formula & space group & case & method & remark & ΔE_sub [eV] \\
\hline
Y2FeIr4P3 & P-4m2 & substitutional nickel impurity at the iron site (NiFe), 1 of 4 replaced & HSE06 & - & -0.11 \\
Hf2Si (dihafnium silicide) & I4/mcm & substitutional magnesium impurity at the silicon site (MgSi), 1 of 8 replaced & LDA & doubtful: it includes the strain energy of another functional's geometry & 3.78 \\